Calculated properties

* ZrB2 [P6/mmm], hafnium impurity atoms dissolved, Δμ_i ≤ 0 and vacancy E_f ≥ 0 as the only bounds on the rich limits, no limits from other compounds: r2SCAN (remark: this method missed its lab check; may not be converged with the cell's size; this route is in doubt) Q (V_Zr mechanism, equilibrium, Zr-rich, from the most stable site) 11.41 eV, equilibrium activation energy Q for diffusion via Zr vacancies in the B-rich limit, measured from its lowest-energy site 8.22 eV